Q: What does r2SCAN give for In in solid solution in orthorhombic rhodium silicide in Pnma (Δμi ≤ 0 and vacancy E_f ≥ 0 as the only bounds on the rich limits, no limits from other compounds) (remark: this method missed its lab check)?
A: The Rh-rich equilibrium activation enthalpy of diffusion via V_Si, with its most stable site as the zero of energy is 2.28 eV and the activation energy for Si-vacancy-mediated diffusion at equilibrium under Si-rich conditions, referenced to the most stable site is 4.54 eV.